Computed values

crystal; system; theory; lowest unoccupied energy level of the product slab with respect to vacuum, without any gaseous by-product [eV]
α-cristobalite SiO2(101) with a single-silanol surface concentration of 4.9 × 10¹⁴ cm⁻²; "reaction O-AlMeCl* + H → O-AlCl(CH2)* + H2 (hydrogen abstraction by a radical; following O-H* + AlMe2Cl → O-AlMeCl* + CH4; the grafted Al is bonded to one O and one OH of the surface), 1.63 nm² cell"; HSE06-D3(BJ)//r2SCAN+rVV10; -2.72